Simulation summary

We ran r2SCAN+rVV10 on C9H24Al2N2 (P2/c) and found that its energy above the convex hull is 227 meV atom⁻¹, its cohesive energy (E_coh) is 4.02 eV per atom and its density is 1.14 g cm⁻³.

We ran r2SCAN meta-GGA on the titanium tantalum carbide TiTaC (C2/m) and found that its average interband ε₂ between 800 and 2500 nm is 17.

We ran r2SCAN+rVV10 shifted to the HSE06 gap on the francium lanthanum manganese selenide FrLaMnSe3 (Cmcm) and found that its index of refraction along a at a wavelength of 589 nm is 2.40, its n (E ∥ b, λ = 589 nm) is 2.22 and its refractive index at 589 nm for light polarized along c is 2.43.

We ran r2SCAN meta-GGA on the barium rhodium germanide Ba2Rh2Ge (C2/c) and found that its imaginary part of the interband dielectric function at 3 eV is 12 and its imaginary part of the interband dielectric function at 5 eV is 4.9.